gaseous PdBr⁺, triplet, cation of: palladium monobromide by ωB97X-D3(BJ) -> Hirshfeld charge on the Pd atom 0.79 e, Hirshfeld charge on the Br atom 0.21 e, Hirshfeld spin population on the Pd atom 1.06, Hirshfeld spin population on the Br atom 0.94
gaseous PdMe2⁻, doublet, anion of: dimethylpalladium by ωB97X-D3(BJ) -> Hirshfeld charge on the Pd atom 0.25 e, Hirshfeld charge on each methyl ligand -0.62 e, Hirshfeld spin population on the Pd atom 0.87, Hirshfeld spin population on each methyl ligand 0.06
gaseous Pd(acac)⁻, singlet, anion of: (acetylacetonato)palladium by ωB97X-D3(BJ) -> Hirshfeld charge on the Pd atom -0.10 e, Hirshfeld charge on the acetylacetonato ligand -0.90 e
gaseous Pd(OH)2⁺, quartet, cation of: dihydroxopalladium by ωB97X-D3(BJ) -> Hirshfeld charge on the Pd atom 0.89 e, Hirshfeld charge on each hydroxo ligand 0.06 e, Hirshfeld spin population on the Pd atom 1.50, Hirshfeld spin population on each hydroxo ligand 0.75